First-principles data

[r2SCAN+rVV10] Al2O3 (amorphous), reaction Al-O + H2O → Al-OH + H-O of one molecule with one Al-O bond, after reaction at one 1.72 Å bond chosen for a low-lying TS, a site with 4 O neighbors on the attacked Al and 3 Al on the leaving O, at 127° and 148° to the bond (remark: a learned potential made the glass; other bonds change too; the attacked bond doesn't fully break): net Bader charge of the aluminum atom under attack = 2.50 e, q_Bader(leaving O) = -1.49 e, q_Bader(O of the molecule) = -1.50 e, Bader charge of the transferred hydrogen = 0.63 e